{"formula": "PbCuScSe3", "sg": "Cmcm, no. 63", "xc": "DFT (r2SCAN)", "avg. Bader vol. (Pb) [Å³]": 24.2, "avg. Bader vol. (Cu) [Å³]": 13.5, "avg. Bader vol. (Sc) [Å³]": 10.9, "avg. Bader vol. (Se) [Å³]": 28.8}
{"formula": "MoPd3", "sg": "I4/mmm, no. 139", "xc": "DFT (r2SCAN)", "number of electrons in occupied 4d states per Mo atom": 5.1, "E_F-referenced center of mass of the occupied Mo 4d partial DOS [eV]": -2.80, "number of electrons in occupied 4d states per Pd atom": 9.2, "E_F-referenced center of mass of the occupied Pd 4d partial DOS [eV]": -3.55}
{"formula": "KLiNpBr6", "sg": "P-31c, no. 163", "xc": "r²SCAN+rVV10", "E above hull [meV per atom]": 23, "cohesive energy of the solid [eV/atom]": 3.57, "crystallographic density D_x [g/cm^3]": 4.20, "ΔH_f (incl. SOC) [eV/atom]": -1.744}
{"formula": "CdBeSe2", "sg": "Cm", "xc": "DFT (r2SCAN)", "electron effective mass m* [m0]": 0.19}
{"formula": "IrPt2Sb6", "sg": "P-31m, no. 162", "xc": "DFT (r2SCAN)", "volume [A^3/atom]": 23.6}
{"formula": "Ca2YbAsCl3", "sg": "P4/mmm, no. 123", "xc": "r²SCAN+rVV10", "average Bader charge of Ca [e]": 1.50, "average Bader charge of Yb [e]": 1.52, "average Bader charge of As [e]": -1.97, "average Bader charge of Cl [e]": -0.85}
{"formula": "Rb2Tl2RhO6", "sg": "C2/m, no. 12", "xc": "DFT (r2SCAN)", "ρλ product along the least favorable axis [×10⁻¹⁶ Ω m²]": 978, "degree of transport spin polarisation [%]": -100}
{"formula": "Y2IrSi", "sg": "Amm2, no. 38", "xc": "DFT (r2SCAN)", "formation energy [eV/atom]": -0.93}
{"formula": "MnTa2S5", "sg": "Cmcm, no. 63", "xc": "r²SCAN+rVV10", "remark": "elastically unstable", "elastic stiffness constant C44 [GPa]": -2.1, "elastic stiffness constant C55 [GPa]": 43.9, "elastic stiffness constant C66 [GPa]": 14.2}
{"formula": "V2RuB2", "sg": "Cmmm, no. 65", "xc": "DFT (r2SCAN)", "avg. Bader vol. (V) [Å³]": 8.3, "avg. Bader vol. (Ru) [Å³]": 16.6, "avg. Bader vol. (B) [Å³]": 8.1}
{"formula": "MnPt5Cu2", "sg": "I4/mmm, no. 139", "xc": "DFT (r2SCAN)", "formation energy [eV/atom]": -0.33}
{"formula": "K2Ce2MnSe6", "sg": "C2/m, no. 12", "xc": "r²SCAN+rVV10 shifted to the HSE06 gap", "calculated absorption onset relative to the band gap [eV]": 0.03, "direct-transition absorption onset at α = 10 × 10⁴ cm⁻¹ [eV]": 1.53, "direct absorption coefficient at 589 nm [per μm]": 7.4, "ideal solar cell efficiency η (thickness L = 0.5 μm, direct absorption) [%]": 31.7}
{"formula": "Li8P2S", "sg": "Immm, no. 71", "xc": "r²SCAN shifted to the HSE06 gap", "long-wavelength refractive index": 2.40, "ε_inf": 5.77, "589 nm refractive index": 2.57, "double refraction at long wavelengths": 0.058, "optical birefringence at 589 nm": 0.086, "direct-transition absorption onset at α = 1 × 10⁴ cm⁻¹ [eV]": 2.85}
{"formula": "BiPdSbO6", "sg": "P312, no. 149", "xc": "DFT (r2SCAN)", "E(VB) − E(VB−1) [eV]": 0.34}
{"formula": "Zr2CuSi", "sg": "P21/m", "xc": "DFT (r2SCAN)", "elastic stiffness constant C44 [GPa]": 107, "elastic stiffness constant C55 [GPa]": 68.1, "elastic stiffness constant C66 [GPa]": 84.8, "elastic stiffness constant C15 [GPa]": 5.3, "elastic stiffness constant C25 [GPa]": -13.5, "elastic stiffness constant C35 [GPa]": 22.7}
{"formula": "Sc3CoRh2", "sg": "P-3m1, no. 164", "xc": "DFT (r2SCAN)", "partial DOS of Sc 3d states at E_F per eV and Sc atom": 0.22, "partial DOS of Co 3d states at E_F per eV and Co atom": 0.14, "partial DOS of Rh 4d states at E_F per eV and Rh atom": 0.16}